Computed values

Crystal; Symmetry; System; Functional; Result
Hg2CdTe3; Cc; temperature: 600, bands: hse06, doping: 19; Boltzmann transport at a constant relaxation time (r²SCAN's bands fitted to HSE06's, with spin-orbit coupling); "thermopower at n = 10¹⁹ cm⁻³ and T = 600 K within the constant scattering time approximation -71 μV K⁻¹; conductivity mass of electrons (n = 10¹⁹ cm⁻³, T = 600 K) 0.09 mₑ; n-type complexity factor N_v*K* at 600 K and n = 10¹⁹ cm⁻³ 0.5; (S²σ)_max for electron doping (CRTA, τ = 10 fs, T = 600 K) 1.7 μW/(cm K²); maximum n-type power factor along the best axis at 600 K (τ = 10 fs) 1.7 μW/(cm K²); thermoelectric power factor (PF) anisotropy ratio, best/worst axis, with electron doping optimized for the best axis (T = 600 K) 1.0"
RbSn; I41/acd; temperature: 600, doping: 19; a constant relaxation time in r²SCAN with spin-orbit coupling; "thermopower at n = 10¹⁹ cm⁻³ and T = 600 K within the constant scattering time approximation -448 μV K⁻¹; Seebeck coefficient at 600 K and a hole concentration of 10¹⁹ cm⁻³ in the constant relaxation time approximation 364 μV K⁻¹"